First-principles data

rutile TiO2 (P42/mnm), interstitial H, charge 0, spin 1/2, about C1 symmetry, nucleus: Ti with 6 O at 1.90 to 2.01 Å, 3.56 Å from the atom with the most spin by HSE06 (remark: hardly checked against measurements for such a metal; the orbital term is left out, and may be large) → anisotropic HFCC b(⁴⁷Ti) in A∥ = A_iso + 2b -0.45 MHz
dissociation of adsorbed HI into adsorbed H and I on Si-terminated tetragonal MoSi₂(112) by optB88-vdW//rev-vdW-DF2 (remark: not checked against measurements) → reaction energy with each species adsorbed separately -1.81 eV